First-principles data

low-density a-InGaZnO4 (ρ = 4.75 g/cm³), O atom (neighbours Ga at 1.84 Å (which has 4 O), Ga at 1.88 Å (4 O), In at 2.25 Å (4 O)), quenched, defect-free, sample ID 3, 1 eV broadening applied, energy calibrant: measured ZnO peak by r²SCAN with a full core hole (remark: such values missed their lab check; a learned potential made the glass) -> oxygen K-edge XAS onset (0.25 Mb cross-section threshold) 532.28 eV, intensity-weighted mean energy of the O K-edge absorption (528–548 eV) 538.55 eV, O K-edge XANES peak energy (peak 1 of 2) 534.9 eV, E_peak (O K-edge XAS, 2nd of 2 peaks) 537.9 eV